DFT results

Q: What does r2SCAN give for orthorhombic NaLi₂AgI₄ (sodium lithium silver iodide) (Aem2, no. 39)?
A: The electron effective mass m* is 0.35 m₀.

Q: What does r²SCAN+rVV10 give for monoclinic AlB₂N₃ (C2/m, no. 12) (at p = 1.5 GPa)?
A: The electron effective mass m* is 0.63 m₀.

Task: estimate the HISS result for monoclinic C₂H₉N₄Te₄P (Cc, no. 9) (remark: doubtful).
Answer: electron effective mass m* 1.06 m₀

Task: estimate the PBEsol result for ScIn2Ga2N5 (Immm).
Answer: electron effective mass m* 0.26 m₀

Task: estimate the r2SCAN result for Ag2Li2TiS4 (Cm).
Answer: electron effective mass m* 1.27 m₀

Q: What does PBEsol+D3 give for CsKZn2P2 (P-3m1)?
A: The electron effective mass m* is 0.40 m₀.

Q: What does HSE06+D3 give for trigonal ZrSe₂O₆ (P-3m1, no. 164) ((0001) plane strained biaxially by -3%) (remark: doubtful: it relaxed to a cell whose proportions differ from the given one's by over 8%)?
A: The electron effective mass m* is 0.76 m₀.

Q: What does HSE06 give for orthorhombic SrAgAs (strontium silver arsenide) (Immm, no. 71) (remark: doubtful: the gap is so narrow that the bands may be inverted)?
A: The electron effective mass m* is 0.15 m₀.